Calculated properties

At the r²SCAN level, monoclinic Mg<sub>3</sub>CaGe<sub>2</sub> (C2/m, No. 12) shows an unscreened Drude plasma frequency ħω_p of 2.04 eV, a minimum unscreened plasma energy over polarizations of 1.61 eV, a lowest plasmon excitation energy of 12.97 eV, a solar absorptance of an opaque sample of 48 %, a fraction of daylight transmitted by a 10-nm-thick film of 16 % and an energy width ΔE of the hyperbolic window of 0.00 eV.

At the r²SCAN level, hexagonal AlHf<sub>4</sub>GeN<sub>2</sub> (P-6m2, No. 187) shows an unscreened Drude plasma frequency ħω_p of 4.63 eV, a minimum unscreened plasma energy over polarizations of 3.16 eV, a lowest plasmon excitation energy of 15.79 eV, a solar absorptance of an opaque sample of 41 %, a fraction of daylight transmitted by a 10-nm-thick film of 26 % and an energy width ΔE of the hyperbolic window of 0.00 eV.

At the r²SCAN level, Sc2PdSe (Cmcm) shows an unscreened Drude plasma frequency ħω_p of 3.50 eV, a minimum unscreened plasma energy over polarizations of 1.90 eV, a lowest plasmon excitation energy of 10.62 eV, a solar absorptance of an opaque sample of 52 %, a fraction of daylight transmitted by a 10-nm-thick film of 45 % and an energy width ΔE of the hyperbolic window of 0.00 eV.

At the r²SCAN level, orthorhombic Au<sub>2</sub>AgZr (Pmmn, No. 59) shows an unscreened Drude plasma frequency ħω_p of 4.54 eV, a minimum unscreened plasma energy over polarizations of 3.83 eV, a lowest plasmon excitation energy of 11.37 eV, a −ε<sub>1</sub>/ε<sub>2</sub> at 633 nm of 0.06, a solar absorptance of an opaque sample of 42 % and a fraction of daylight transmitted by a 10-nm-thick film of 26 %.